DFT results

crystal & space group & system & method & remark & result \\
\hline
TaFeMn2O6 & R3 & Cr on the Mn site (site 1 of 2), 1 out of 8 & PBEsol & - & net spin moment of the cell 17 μB; largest spin moment on one atom 3.998 μB \\
TiCr2NiO6 & R3 & Bi on the Ti site, 1 out of 4 & r²SCAN & - & net spin moment of the cell 15 μB; largest spin moment on one atom 2.542 μB \\
americium(III) chloride & P6_3/m & neutral Li interstitial, cell size N_atoms = 24 & r²SCAN & - & net spin moment of the cell 37 μB; largest spin moment on one atom 5.958 μB \\
AlIn3As4 & R3m & neutral As vacancy (site 6 of 8), cell size N_atoms = 48 & HISS & doubtful & net spin moment of the cell 1 μB \\
orthorhombic cesium lead chloride & Pnma & Al on the Pb site, 25% Al doping & TM & doubtful & net spin moment of the cell 0.333 μB; largest spin moment on one atom 0.056 μB \\
scheelite-type lutetium orthovanadate & - & K on the Lu site, 1 out of 8 & r²SCAN & - & net spin moment of the cell 2 μB; largest spin moment on one atom 0.132 μB \\
Cd6S5Se & C222 & neutral Cd vacancy (next to 4 S), 24-atom cell & r2SCAN+D3(BJ)-ATM & doubtful: the moment doesn't fit the electron count, so bands are partly filled on this k-mesh & net spin moment of the cell 1.551 μB; largest spin moment on one atom 0.253 μB \\
AlGa3P3Sb & R3m & neutral Sb vacancy, cell size N_atoms = 32 & LDA & doubtful & net spin moment of the cell 0.913 μB; largest spin moment on one atom 0.199 μB \\
YBr3 & - & neutral Br vacancy in a sheet, 32-atom cell & r²SCAN & - & net spin moment of the cell 1 μB \\
wurtzite ZnS & P63mc & Rh substituting for Zn, 1 in 18 & LDA & - & net spin moment of the cell 3 μB; largest spin moment on one atom 1.781 μB \\
BiMnS2Cl & Pnma & neutral Bi on the Mn site, cell size N_atoms = 40 & PBEsol & not the ground state & net spin moment of the cell 34 μB; largest spin moment on one atom 4.266 μB \\
chalcopyrite CdSnP2 & I-42d & Mo substituting for Sn, 1 in 8 & LDA & doubtful: the moment doesn't fit the electron count, so bands are partly filled on this k-mesh & net spin moment of the cell 1.109 μB; largest spin moment on one atom 0.609 μB \\
ZrMo2O8 & P-3m1 & Zn substituting for Mo, 25% Zn & rVV10 & - & net spin moment of the cell 4 μB; largest spin moment on one atom 1.228 μB \\
silver hexafluorotantalate & P4_2/mcm & Zr on the Ta site, 1 out of 4 & HLE16 & - & net spin moment of the cell 0.999 μB; largest spin moment on one atom 0.186 μB \\
Al2In2AsSb3 & Pm & neutral In vacancy (next to 4 Sb), cell size N_atoms = 32 & r2SCAN+rVV10 & - & net spin moment of the cell 1 μB; largest spin moment on one atom 0.188 μB \\
HfTiGe2O8 & Cm & N substituting for O (site 4 of 8), 1 in 24 & PBEsol & - & net spin moment of the cell 1 μB; largest spin moment on one atom 0.628 μB \\
FeAgI4 & I-4 & Se on the I site, 25% Se doping & mBEEF & not the ground state & net spin moment of the cell 6 μB; largest spin moment on one atom 3.718 μB \\
LiCsI2 & P4/nmm & neutral I vacancy (6-fold site), cell size N_atoms = 64 & PBEsol & - & net spin moment of the cell 1 μB; largest spin moment on one atom 0.111 μB \\
rhombohedral AlBiO3 & R3c & vanadium on the Al site, 25% V doping & B3PW91 & - & net spin moment of the cell 2 μB; largest spin moment on one atom 1.863 μB \\
clinopyroxene ZnCaGe2O6 & - & In on the Ge site, 1 out of 8 & BLYP & - & net spin moment of the cell 1 μB; largest spin moment on one atom 0.291 μB \\
ScNaP2S6 & Fdd2 & Hf on the Sc site, 1 out of 4 & optPBE-vdW & - & net spin moment of the cell 0.998 μB; largest spin moment on one atom 0.398 μB \\
Ba3GeO5 & P-43m & Ga on the Ge site, 1 out of 4 & PBEsol & - & net spin moment of the cell 1 μB; largest spin moment on one atom 0.236 μB \\
Ti4Pb3SrO12 & Amm2 & Al on the Pb site (site 1 of 3), 1 out of 6 & r²SCAN & doubtful: the moment doesn't fit the electron count, so bands are partly filled on this k-mesh & net spin moment of the cell 0.778 μB; largest spin moment on one atom 0.148 μB \\
chalcopyrite copper gallium sulfide & - & Sn on the Ga site, 1 out of 8 & optB86b-vdW & doubtful & net spin moment of the cell 0.109 μB; largest spin moment on one atom 0.019 μB \\
Cu2MgSiSe4 & Pmn2_1 & Re on the Si site, 1 out of 4 & r²SCAN & - & net spin moment of the cell 1 μB; largest spin moment on one atom 0.554 μB \\
cubic indium germanate & - & Li on the Ge site, 1 out of 8 & BEEF-vdW & - & net spin moment of the cell 2.999 μB; largest spin moment on one atom 0.275 μB \\
stannite HgCu2GeS4 & - & Pd on the Cu site, 1 out of 8 & r2SCAN+rVV10 & doubtful & net spin moment of the cell 0.407 μB; largest spin moment on one atom 0.173 μB \\
scheelite-type barium tungstate & - & Bi on the W site, 1 out of 4 & r2SCAN+rVV10 & - & net spin moment of the cell 1 μB; largest spin moment on one atom 0.260 μB \\
Y2Cs2S3Te & P3m1 & neutral Y vacancy (next to 6 S), cell size N_atoms = 32 & PBEsol & doubtful: the moment doesn't fit the electron count, so bands are partly filled on this k-mesh & net spin moment of the cell 2.555 μB; largest spin moment on one atom 0.294 μB \\
ZnAgCr4S8 & F-43m & vanadium on the Cr site, 12.5% V doping & HISS & - & net spin moment of the cell 21.36 μB; largest spin moment on one atom 2.951 μB \\
famatinite Cu3SbS4 & I-42m & Co substituting for Sb, 1 in 4 & r²SCAN & doubtful & net spin moment of the cell 1.354 μB \\
tetragonal germanium dioxide & - & Au on the Ge site, 1 out of 8 & AM05 & doubtful & net spin moment of the cell 0.500 μB; largest spin moment on one atom 0.210 μB \\